DFT results

Compound; Space group; Method; Calculated smallest direct gap [eV]
GaScN2; P-3m1; r2SCAN+rVV10; 2.377